{"compound": "tetragonal Zr2Pt2GaBi intermetallic", "space_group": "I-42d", "method": "r²SCAN", "computed band gap [eV]": 1.1}